With RPBE ΔSCF on r²SCAN+rVV10 geometries, we obtain for a C atom (in CH3Cl2Si; bonded to 3 H and Si) of reacted SiMeCl3 (split into CH3Cl2Si (on Cu) and Cl (on Cu)) on clean (111) surface of copper (areal coverage of 1.14 per square nanometer) (remark: its lab check passed, but had no case like this; other products may be lower) a binding energy of the C 1s photoemission line (zero at the Fermi level, calibrated using one measured line) of 283.90 eV.
With LC-ωPBE-D3(BJ)/SMD//B3LYP-D4 with no outer waters, we obtain for the reaction [In(NH$_{3}$)$_{3}$(H$_{2}$O)$_{3}$]³⁺ + NH$_{3}$ ⇌ [In(NH$_{3}$)$_{4}$(H$_{2}$O)$_{2}$]³⁺ + H$_{2}$O in aqueous solution (remark: the same calculation in ωB97M-V/SMD missed its lab check; the method's mean absolute error on like measurements is 8.8 log units) a base-10 logarithm of the binding constant K at 25 °C of 7.1.
With LDA + Kubo-Greenwood on PBEsol geometries, we obtain for Ni$_{3}$Si in the amorphous state (melt-quenched, frozen ions) (remark: the same calculation in r2SCAN missed its lab check on glasses; one sample is partly crystalline; a learned potential made the glass) a residual resistivity of 88.1 micro-ohm cm.
Calculations on an isolated neutral Cr–In atom pair (lowest state found, positive when the dipole vector (− to +) points toward In) with scalar-relativistic r²SCAN yield a dipole moment at a separation of 1.2 Å of -0.48 D, a dipole moment at a separation of 1.3 Å of -2.84 D, a dipole moment at a separation of 1.4 Å of -3.30 D, a dipole moment at a separation of 1.5 Å of -3.54 D, a dipole moment at a separation of 1.6 Å of -0.57 D and a dipole moment at a separation of 1.8 Å of -1.02 D.